{"formula": "InGaZnO4 in a low-density amorphous state at 4.75 g/cm³", "case": "In atom (bonded to 5 O; 3.34 Å from the defect) at an O vacancy holding two H (charge 0; as two H on metals; the missing O was bonded to 2 In and 1 Ga; nearest metals Ga at 1.9 Å, In at 2.3 Å, In at 2.3 Å, In at 3.5 Å and Zn at 4.0 Å)", "xc": "r²SCAN", "remark": "not checked against measurements; a learned potential made the glass; with the core hole its sign may differ", "initial-state In 1s binding-energy shift (relative to its element's mean in the defect-free film) [eV]": 0.24, "initial-state In 1s binding-energy shift (relative to the same atom without the defect) [eV]": 0.21}